Calculated properties

Calculations on a Cl atom (in ClH2Si; bonded to Si) of the adsorbed product of the step SiH2Cl2 → SiH2Cl* + Cl* on bare Cu(111) (coverage 1.14 per nm²) with PBEsol ΔSCF on r²SCAN+rVV10 geometries (remark: its lab check passed, but had no case like this; the product may have lower forms) yield a BE(Cl 2p3/2) relative to the Fermi edge with single-line experimental calibration of 198.85 eV. Calculations on Si(100)-(2×1) passivated with one H per dimer atom, in which 1.7 H/nm² have been swapped for Br (A = 1.18 nm² per surface cell) with HSE06//r²SCAN+rVV10 (remark: r2SCAN+rVV10 missed its lab check on level shifts) yield a highest occupied state of the slab relative to the vacuum level of -5.87 eV and a LUMO level of the slab relative to vacuum of -4.02 eV. Calculations on monoclinic ZrO2, space group P21/c, doped with scandium (18.8% of cation sites) and containing 4.69% compensating oxygen vacancies (stress-free, Zr26Sc6O61 SQS supercell, one configuration) with HSE (remark: not checked against measurements) yield a calculated E_gap (counting any defect levels) of 5.35 eV. With RPBE + defect scattering theory, we obtain for substitutional Pt in Nb (space group #229) a residual resistivity per atomic percent in the dilute limit of 2.45 μΩ cm per at.%.